| formula | space group | case | functional | remark | result |
|---|---|---|---|---|---|
| carbon | Fd-3m, #227 | substitutional Li (Li(C)), charge state -2, total spin 1/2, approximate point group C3v | DD-PBE0 on HSE06 geometries | - | net spin on all the C atoms 0.92 electrons; net spin on all the Li atoms 0.08 electrons |
| 4H-carborundum | P6_3mc, #186 | Sc substitutional on Si complexed with a Si-on-C antisite (Sc(Si)–Si(C)), 4H, Q = 0, total spin S = 1/2, k-site C and k-site Si, approximate C_3v site symmetry | r²SCAN on HSE06 geometries | - | net spin on all the C atoms 0.25 electrons; net spin on all the Sc atoms 0.17 electrons; net spin on all the Si atoms 0.58 electrons |
| HfZrO4 | Pc | C on O's site next to Y on Zr's site, polar orthorhombic phase, Hf and Zr in alternate (001) planes, charge 0, spin 1/2, on the O site with 2 Hf and 1 Zr at a mean 2.11 Å, about C1 symmetry | r²SCAN on HSE06 geometries | this charge is never the stable one | net spin on all the C atoms 0.64 electrons; net spin on all the Hf atoms 0.06 electrons; net spin on all the O atoms 0.23 electrons; net spin on all the Y atoms 0.05 electrons; net spin on all the Zr atoms 0.02 electrons |